First-principles data

H_i in gallium phosphide (GaP) (charge -1) was studied in HSE06, where its distance from H to Ga (the nearest Ga) equals 1.74 Å, its stretching force constant between H and Ga (the nearest Ga) equals 3.6 eV/Å², its distance from H to Ga (the 2nd to 4th nearest Ga) equals 2.36 Å, its stretching force constant between H and Ga (the 2nd to 4th nearest Ga) equals -0.7 eV/Å², its distance from H to P (the 3 nearest P) equals 2.77 Å and its stretching force constant between H and P (the 3 nearest P) equals 1.5 eV/Å².